Computed values

## HfS6V3 (R-3, No. 148)
HSE03 results
elastic stiffness coefficient c33: 111.9 GPa
elastic stiffness coefficient c44: 32.51 GPa
maximum phonon frequency at Γ (simulation cell): 431.0 cm-1
ν_VRH: 0.218
polycrystalline longitudinal sound velocity: 4.314 km/s
polycrystalline transverse sound velocity: 2.591 km/s

## Ga2Mg2O5 (R3m, No. 160)
DFT-LDA results
remark: doubtful
mh* (harmonic average over directions): 3.055 m₀

## AuInSn2 (P4/mmm, No. 123)
PET-OMat-S (machine-learned potential) results
mean atomic volume: 25.1 Å3/atom

## W3Ni2 (C2/m)
r2SCAN meta-GGA results
Debye temperature derived from elastic moduli: 368.6 K

## CeNaSe2 (R-3m, No. 166)
DFT (PBEsol) results
E_form: -1.56 eV per atom

## AuRbSe2 (P4/mbm, No. 127)
SevenNet-l3i5 (machine-learned potential) results
elastic stiffness coefficient c44: 5.71 GPa
maximum phonon frequency at Γ (simulation cell): 206.9 cm-1
ν_VRH: 0.359
polycrystalline longitudinal sound velocity: 2.019 km/s
polycrystalline transverse sound velocity: 0.947 km/s
Debye temperature derived from elastic moduli: 100.9 K

## GaNi (Cmcm, No. 63), with the lattice vectors of NbGa
r2SCAN meta-GGA results
DOS within ~0.2 eV of EF: 0.602 states/eV per atom
average Fermi velocity: 4.926 10⁵ m/s

## AlN5Sc2Y2 (R3m, No. 160), under uniaxial strain of +1% in the [1-100] direction
GW (G0W0@r2SCAN) results
theoretical lowest direct bandgap: 1.788 eV

## S4SeZn5 (R3m, No. 160)
DFT (PBEsol) results
bulk modulus K: 76 GPa

## NbWMo2 (P4/mmm)
MACE-MPA-0 (machine-learned potential) results
lowest q = 0 optical phonon frequency ν_opt (minus sign if imaginary): 145.0 cm-1

## Al2GaN3 (P4/nmm, No. 129), +2.4% (110) biaxial strain
PET-OMat-S+D3(BJ) (machine-learned potential) results
E_strained − E_unstrained: 11.66 meV per atom
average in-plane stress (tensile positive): 8.446 GPa

## AgAlCd2Se4 (I-42m, No. 121)
PET-MAD-S 1.6 (machine-learned potential) results
bulk modulus K: 51 GPa